First-principles data

Q: What does DFT-r2SCAN give for MoIr in contact with InAlAs₂(110)?
A: The specific interface energy γi is 1.16 J m-2.

Q: What does HSE06+SOC give for the In₀.₂₅Ga₀.₇₅As₀.₈₇₅Sb₀.₁₂₅/Al₀.₆₂₅In₀.₃₇₅As interface, coherently strained to (110)-oriented InP?
A: The conduction band offset (Al0.625In0.375As relative to In0.25Ga0.75As0.875Sb0.125) is 0.577 eV, the valence band offset (In0.25Ga0.75As0.875Sb0.125 relative to Al0.625In0.375As) is 0.465 eV, the calculated band gap of In₀.₂₅Ga₀.₇₅As₀.₈₇₅Sb₀.₁₂₅ is 0.517 eV and the calculated band gap of Al0.625In0.375As is 1.559 eV.

Q: What does a dielectric-dependent hybrid+SOC give for the β-AlGa0.75In0.25O3/β-Ga1.75Al0.25O3 interface, coherently strained to (001)-oriented β-Ga1.75Al0.25O3 (remark: this method failed a lab check: barrier for holes)?
A: The valence band offset (β-AlGa0.75In0.25O3 relative to β-Ga1.75Al0.25O3) is -0.143 eV.

Task: estimate the r2SCAN+rVV10 result for trigonal PtSe₂(0001) on a tetragonal BaWO₄(101) substrate.
Answer: shortest distance across the interface 3.09 angstrom and dipole-induced potential shift at the interface 0.47 eV

Task: estimate the r2SCAN with HSE06 band edges result for ZrPd3 on GaN(0001) (remark: this method failed its lab check).
Answer: electron injection barrier 1.16 eV and hole injection barrier 2.00 eV

Q: What does DFT-r2SCAN give for a largely disordered CrHf gate on a-HfO₂, with 4.5 O/nm² at the interface (remark: a learned potential made the glass; this method failed its lab check)?
A: The EWF is 3.445 eV.

Task: estimate the DFT-r2SCAN result for GdB6 on Si(111).
Answer: specific interface energy γi 1.49 J m-2

Task: estimate the r2SCAN+rVV10 with HSE06 band edges result for P2/c ScTaO4(110) on P-4m2 AlInAs2(100) [zincblende (110)].
Answer: valence band offset (ScTaO₄ relative to AlInAs₂) -4.05 eV and conduction band offset (ScTaO₄ relative to AlInAs₂) 0.35 eV

Q: What does r2SCAN+rVV10 give for P63/mmc SrIn2P2(10-10) on Fm-3m GeTe(110)?
A: The separation work is 0.44 J m-2, the shortest distance across the interface is 2.82 angstrom and the dipole-induced potential shift at the interface is -0.71 eV.

Task: estimate the DFT-r2SCAN result for the interface between a-GeMgO₃ and GaN (remark: a learned potential made the glass).
Answer: density of the dielectric 3.752 g/cc and ion-clamped dielectric constant of the insulator 2.856

Q: What does r2SCAN with HSE06 band edges give for Ag₃Sn in contact with ZnTe(001) (remark: this method failed its lab check)?
A: The electron injection barrier is 1.28 eV and the hole injection barrier is 0.68 eV.

Q: What does r2SCAN+rVV10 give for tetragonal Zr₃GeO₈(001) on a hexagonal CdS(112̄0) substrate?
A: The separation work is 0.57 J m-2 and the shortest distance across the interface is 2.32 angstrom.

Task: estimate the DFT-r2SCAN result for ScRh₃ in contact with AlGaN₂(0001̄).
Answer: specific interface energy γi 0.56 J m-2

Q: What does r2SCAN+rVV10 give for CaF2-type NiSi₂(111) on a face-centered cubic Pd(111) substrate?
A: The separation work is 4.11 J m-2, the shortest distance across the interface is 2.22 angstrom and the work function difference (NiSi₂ minus Pd) is -0.74 eV.

Task: estimate the r2SCAN+rVV10 result for cubic YB₁₂(111) on a face-centered cubic Pd(111) substrate.
Answer: separation work 5.00 J m-2, shortest distance across the interface 2.15 angstrom and work function difference (YB₁₂ minus Pd) 0.47 eV

Task: estimate the r2SCAN+rVV10 result for antifluorite Ir₂P(110) on a cubic La₂Hf₂O₇(110) substrate (remark: this method failed a lab check: work of separation).
Answer: separation work 1.02 J m-2

Q: What does r2SCAN+rVV10 give for tetragonal MgF₂(110) on a monoclinic SrGeO₃(101̄) substrate?
A: The separation work is 0.76 J m-2, the shortest distance across the interface is 1.96 angstrom and the dipole-induced potential shift at the interface is 0.65 eV.

Task: estimate the r2SCAN+rVV10 with HSE06 band edges result for monolayer MoSSe (Se side down) on NiSi2(111) (remark: this method failed a lab check: a barrier's change between two contacts, against spectra).
Answer: electron injection barrier 0.835 eV and hole injection barrier 1.113 eV

Task: estimate the DFT-r2SCAN result for ScNi₅ in contact with α-Ga₂O₃(0001).
Answer: specific interface energy γi -1.65 J m-2

Q: What does HSE06+SOC give for the In₀.₀₆₂₅Al₀.₆₈₇₅Ga₀.₂₅Sb/AlSb₀.₈₇₅As₀.₁₂₅ interface, coherently strained to (001)-oriented AlSb?
A: The conduction band offset (AlSb0.875As0.125 relative to In0.0625Al0.6875Ga0.25Sb) is -0.098 eV, the valence band offset (In0.0625Al0.6875Ga0.25Sb relative to AlSb0.875As0.125) is 0.163 eV, the calculated band gap of In₀.₀₆₂₅Al₀.₆₈₇₅Ga₀.₂₅Sb is 1.354 eV and the calculated band gap of AlSb0.875As0.125 is 1.419 eV.

Q: What does r2SCAN+rVV10 give for P-3m1 Co2AlSi2(01-11) on P-4m2 InGaAs2(001) [zincblende (100)]?
A: The shortest distance across the interface is 2.38 angstrom and the dipole-induced potential shift at the interface is 0.40 eV.

Task: estimate the dielectric-dependent PBE0 result for the interface between a-La₀.₇Nb₀.₃O₁.₈ and monolayer MoS₂ (remark: a learned potential made the glass; this method failed its lab check).
Answer: calculated insulator band gap 5.379 eV

Q: What does dielectric-dependent PBE0 give for the interface between a-B₀.₈Si₀.₂O₁.₆ and monolayer MoS₂ (remark: a learned potential made the glass; this method failed its lab check)?
A: The calculated insulator band gap is 10.383 eV.

Task: estimate the r2SCAN+rVV10 result for Pm-3m ErMg(100) on I4mm BaSrTi2O6(110) [perovskite (100)].
Answer: shortest distance across the interface 2.21 angstrom and dipole-induced potential shift at the interface -0.94 eV

Q: What does r2SCAN with HSE06 band edges give for Lu₅Si₃ in contact with Si(100), with Ca segregated at the interface (remark: this method failed its lab check)?
A: The electron injection barrier is 0.19 eV and the hole injection barrier is 0.93 eV.

Task: estimate the DFT-r2SCAN result for the interface between a-BTaO₄ and monolayer WS₂ (remark: a learned potential made the glass; this method failed its lab check).
Answer: density of the dielectric 4.902 g/cc and ion-clamped dielectric constant of the insulator 3.141

Q: What does r2SCAN+rVV10 with HSE06 band edges give for TiN(001) on top of YOF(0001)?
A: The electron injection barrier is 1.61 eV.

Q: What does DFT-HSE06 give for I-42d CuInTe2(110) on F-43m InAs(110)?
A: The valence band offset (CuInTe₂ relative to InAs) is 0.28 eV.

Task: estimate the DFT-r2SCAN result for a CrTl gate on a-ZrO₂ (remark: a learned potential made the glass).
Answer: vacuum work function of the separated metal slab 3.746 eV and work per unit area to separate the interface without relaxation 0.908 J m-2

Task: estimate the HSE06+SOC result for the InP/Mg₀.₈₇₅Cd₀.₁₂₅Se interface, coherently strained to (110)-oriented InP.
Answer: valence band offset (InP relative to Mg0.875Cd0.125Se) 1.166 eV, calculated band gap of InP 1.384 eV and calculated band gap of Mg0.875Cd0.125Se 3.155 eV

Q: What does DFT-r2SCAN give for a largely disordered Ta₃Ca gate on a-ZrO₂, with 2 O/nm² at the interface (remark: a learned potential made the glass; this method failed its lab check)?
A: The EWF is 3.606 eV.

Task: estimate the r2SCAN+rVV10 result for rhombohedral Bi(0001) on a hexagonal GaS(0001) substrate.
Answer: shortest distance across the interface 3.53 angstrom and dipole-induced potential shift at the interface 0.18 eV